{"compound": "gaseous SbCl3(thf)⁻", "system": "doublet, in loosely held pieces, anion of: trichloro(tetrahydrofuran)antimony", "method": "ωB97X-D3(BJ)", "Hirshfeld partial charge on antimony [e]": 0.25, "lowest Cl Hirshfeld atomic charge [e]": -0.43, "highest q_Hirshfeld among the Cl atoms [e]": -0.24, "Hirshfeld ρs(Sb)": 0.78, "lowest Hirshfeld spin population among the chlorine atoms": 0.05, "highest Hirshfeld-partitioned spin population at a single Cl center": 0.06}
{"compound": "an O vacancy with 2 N in place of 2 O beside it near the interface of amorphous SiO2 on amorphous InGaZnO4 (model 2)", "system": "2.3 Å into the amorphous InGaZnO4 from interface 1", "method": "TASK", "remark": "one site in one model; one charge is only metastable; the glass itself may hold the carrier; involves a charge at which two N have bonded as N2 or its anion; the defect moves or rebonds away from this site; a nearby site is lower; a lower state of another sort isn't counted; includes a wider rearrangement of the stack; an unsure charge correction; its depth differs with its charge; the same calculation in HSE06 missed its lab check", "E(+5/+4) − EV, with EV of amorphous InGaZnO4 [eV]": 2.56}